amorphous Ga-Zn oxide (Ga:Zn = 2:1), Ga atom (neighbours O at 1.84, 1.89 and 1.89 Å; H at 1.56 Å; nearest metal Zn at 3.15 Å; 1.56 Å from the defect) at an O vacancy holding two H (charge 0; as two H on metals; the missing O was bonded to 2 Ga and 1 Zn; nearest metals Ga at 2.0 Å, Zn at 2.0 Å, Ga at 2.3 Å, Ga at 3.2 Å and Ga at 3.2 Å); r2SCAN ΔSCF (remark: not checked against measurements; a learned potential made the glass); XPS chemical shift ΔEb of the Ga 2p level relative to its mean in the defect-free film -0.20 eV
amorphous In-Ga mixed oxide with a molar In-to-Ga ratio of 1:2, Ga atom (neighbours O at 1.88, 1.89, 1.93 and 2.16 Å; H at 1.61 Å; nearest metal In at 2.99 Å; 1.61 Å from the defect) at an O vacancy holding two H (charge 0; as two H on metals; the missing O was bonded to 3 Ga; nearest metals Ga at 1.9 Å, Ga at 2.3 Å, Ga at 2.7 Å, Ga at 3.0 Å and Ga at 3.3 Å); HSE06 ΔSCF on r2SCAN geometries (remark: not checked against measurements; a learned potential made the glass; includes a lasting rearrangement of the glass); XPS chemical shift ΔEb of the Ga 2p level relative to its mean in the defect-free film -0.36 eV
amorphous In-Ga-Zn oxide (In:Ga:Zn = 1:4:1), Ga atom (neighbours O at 1.81, 1.84, 1.88 and 1.98 Å; nearest metal Zn at 2.82 Å; 2.61 Å from the defect) at interstitial H (charge +1; as a hydroxyl; nearest metals Ga at 2.5 Å, Ga at 2.6 Å, Ga at 2.6 Å, Ga at 3.1 Å and Ga at 3.2 Å); r2SCAN ΔSCF (remark: not checked against measurements; a learned potential made the glass; without the cell's charged background, about 0.2 eV higher per unit of positive charge); XPS chemical shift ΔEb of the Ga 2p level relative to its mean in the defect-free film 0.48 eV
pseudomorphic Al0.25Ga0.75N/GaN(0001), Ga atom (bonded to 3 N at 1.93 to 1.94 Å; 2.0 Å from the defect's centre; 6.2 Å into the GaN from the interface at the Ga face (0001) of GaN) at an N vacancy (charge +1; 6.2 Å into the GaN from the interface at the N face (000-1) of GaN) in a stack; r2SCAN ΔSCF on HSE06 geometries (remark: atoms' shifts narrowly missed their lab check; one small model of the interface; the alloy is an ordered stand-in); ΔBE(Ga 2p) vs. the interior average of defect-free GaN 0.53 eV
zinc-blende gallium arsenide, As_Ga–Se_As, charge +1, atom: Ga with 3 As at 2.42 to 2.45 Å and 1 Se at 2.46 Å, 2.5 Å from the defect; r2SCAN ΔSCF (remark: such values missed their lab check, which had only other elements; one k-point can split like atoms by about 0.3 eV); Ga 2p binding energy shift with respect to the pristine bulk 0.41 eV; Ga 2p initial-state CLS vs. defect-free bulk 0.37 eV; final-state relaxation contribution to the Ga 2p BE shift from the perfect-lattice value 0.04 eV
amorphous phase of In-Ga-Zn-O with 3:2:1 cation stoichiometry, Ga atom (neighbours O at 1.83, 1.85, 1.85 and 1.88 Å; nearest metal In at 3.28 Å), sample 5, generated by quenching, no defect introduced; r2SCAN ΔSCF (remark: not checked against measurements; a learned potential made the glass); XPS chemical shift ΔEb of the Ga 2p level relative to its mean in the defect-free film 0.02 eV
amorphous phase of In-Ga-Zn-O with 1:3:6 cation stoichiometry, nearest metal to an H on metal at interstitial H (charge -1); HSE06 ΔSCF on r2SCAN geometries (remark: not checked against measurements; a learned potential made the glass; without the cell's charged background, about 0.2 eV higher per unit of positive charge; some sites include a lasting rearrangement of the glass; most sites probably have a lower form); average Ga 2p binding energy shift for 8 sites occupied by Ga, with respect to the Ga average in the defect-free film -0.23 eV; Ga 2p BE shift vs. the defect-free film's Ga mean (lowest of 8 Ga sites) -0.54 eV; XPS binding-energy shift of Ga 2p from the gallium average in the defect-free film (highest value among 8 sites where the probed atom is Ga) 0.18 eV; average Zn 2p binding energy shift for 23 sites occupied by Zn, with respect to the Zn average in the defect-free film 0.09 eV; Zn 2p BE shift vs. the defect-free film's Zn mean (lowest of 23 Zn sites) -0.33 eV; XPS binding-energy shift of Zn 2p from the zinc average in the defect-free film (highest value among 23 sites where the probed atom is Zn) 0.76 eV
GaN/Si3N4 heterostructure formed on the polar surfaces of GaN, Ga atom (bonded to 3 N at 1.95 to 1.99 Å and 1 Ga at 2.84 Å; 1.9 Å from the defect's centre; 6.0 Å into the GaN from the interface at the Ga face (0001) of GaN) at an N vacancy (charge 0; spin moment 1 μB; 6.0 Å into the GaN from the interface at the N face (000-1) of GaN) in a stack; HSE06 ΔSCF (remark: atoms' shifts narrowly missed their lab check; one small model of the interface; the mean of any spin-split line); ΔBE(Ga 2p) vs. the interior average of defect-free GaN -0.26 eV
amorphous phase of In-Ga-Zn-O with 2:1:1 cation stoichiometry, Ga atom (neighbours O at 1.81, 1.85, 1.87 and 1.91 Å; nearest metal In at 3.02 Å), sample 8, generated by quenching, no defect introduced; r2SCAN ΔSCF (remark: not checked against measurements; a learned potential made the glass); XPS chemical shift ΔEb of the Ga 2p level relative to its mean in the defect-free film 0.10 eV
amorphous In-Ga mixed oxide with a molar In-to-Ga ratio of 1:5, Ga atom (with a share of the trapped electrons; neighbours O at 1.88, 1.97 and 1.99 Å; nearest metal Ga at 2.63 Å; 1.53 Å from the defect) at an O vacancy (charge 0; the missing O was bonded to 3 Ga; nearest metals Ga at 1.5 Å, Ga at 1.7 Å, Ga at 1.9 Å, Ga at 3.6 Å and Ga at 3.6 Å); r2SCAN ΔSCF (remark: not checked against measurements; a learned potential made the glass); XPS chemical shift ΔEb of the Ga 2p level relative to its mean in the defect-free film -0.37 eV
amorphous phase of In-Ga-Zn-O with 1:2:1 cation stoichiometry, Ga atom (neighbours O at 1.82, 1.83 and 1.87 Å; H at 1.65 Å; nearest metal Ga at 3.07 Å; 1.65 Å from the defect) at interstitial H (charge -1; as H on metal; nearest metals Ga at 1.7 Å, In at 2.1 Å, Zn at 3.5 Å, Ga at 3.6 Å and Ga at 3.8 Å); HSE06 ΔSCF on r2SCAN geometries (remark: not checked against measurements; a learned potential made the glass; usually not the lowest form at this charge; includes a lasting rearrangement of the glass; without the cell's charged background, about 0.2 eV higher per unit of positive charge); XPS chemical shift ΔEb of the Ga 2p level relative to its mean in the defect-free film -0.33 eV
a-InGaZnO4 obtained at a quenching rate of 270 K ps⁻¹, nearest metal to an H on metal at an O vacancy holding one H (charge -1; with two electrons trapped on metals); r2SCAN ΔSCF (remark: not checked against measurements; a learned potential made the glass; without the cell's charged background, about 0.2 eV higher per unit of positive charge; most sites may ionize in a larger cell; some sites aren't minima in HSE06; some sites include a lasting rearrangement of the glass; most sites are probably less stable than at charge +1); average Ga 2p binding energy shift for 14 sites occupied by Ga, with respect to the Ga average in the defect-free film -0.16 eV; Ga 2p BE shift vs. the defect-free film's Ga mean (lowest of 14 Ga sites) -0.75 eV; XPS binding-energy shift of Ga 2p from the gallium average in the defect-free film (highest value among 14 sites where the probed atom is Ga) 0.11 eV; average Ga 2p binding energy of the 4 sites bonded to 4 O and 1 H minus the average for Ga in the defect-free film -0.13 eV
wurtzite GaN (P63mc), Ir on Ga's site, charge +2, atom: Ga with 4 N at 1.92 to 2.02 Å, 3.2 Å from the defect; r2SCAN ΔSCF (remark: such values missed their lab check, which had only other elements); Ga 2p binding energy shift with respect to the pristine bulk 0.84 eV; Ga 2p initial-state CLS vs. defect-free bulk 0.93 eV; final-state relaxation contribution to the Ga 2p BE shift from the perfect-lattice value -0.09 eV
amorphous Ga-Zn mixed oxide with a molar Ga-to-Zn ratio of 5:1, Ga atom (neighbours O at 1.83, 1.84, 1.84 and 1.92 Å; nearest metal Ga at 2.81 Å; 3.63 Å from the defect) at interstitial H (charge +1; as a hydroxyl; nearest metals Ga at 2.3 Å, Ga at 2.4 Å, Ga at 2.7 Å, Ga at 2.9 Å and Ga at 3.0 Å); HSE06 ΔSCF on r2SCAN geometries (remark: not checked against measurements; a learned potential made the glass; without the cell's charged background, about 0.2 eV higher per unit of positive charge); XPS chemical shift ΔEb of the Ga 2p level relative to its mean in the defect-free film -0.25 eV
amorphous phase of In-Ga-Zn-O with 2:3:1 cation stoichiometry, Ga atom (with a share of the trapped electrons; neighbours O at 1.84, 1.90 and 1.91 Å; nearest metal Ga at 2.43 Å; 4.59 Å from the defect) at an O vacancy holding one H (charge -1; as H on metal; the missing O was bonded to 2 In and 1 Ga; nearest metals In at 1.6 Å, Ga at 2.4 Å, In at 2.4 Å, Ga at 2.8 Å and Zn at 3.1 Å); HSE06 ΔSCF on r2SCAN geometries (remark: not checked against measurements; a learned potential made the glass; metals trap two of the electrons, and in HSE06 such forms are almost never as stable as charge +1; without the cell's charged background, about 0.2 eV higher per unit of positive charge); XPS chemical shift ΔEb of the Ga 2p level relative to its mean in the defect-free film -0.46 eV
amorphous phase of In-Ga-Zn-O with 10:1:1 cation stoichiometry, Ga atom (neighbours O at 1.80, 1.87, 1.87 and 1.88 Å; nearest metal In at 3.09 Å; 2.67 Å from the defect) at interstitial H (charge +1; as a hydroxyl; nearest metals In at 2.6 Å, Ga at 2.7 Å, In at 2.7 Å, In at 3.3 Å and In at 3.4 Å); LAK ΔSCF on r2SCAN geometries (remark: not checked against measurements; a learned potential made the glass; includes a lasting rearrangement of the glass; without the cell's charged background, about 0.2 eV higher per unit of positive charge); XPS chemical shift ΔEb of the Ga 2p level relative to its mean in the defect-free film 0.37 eV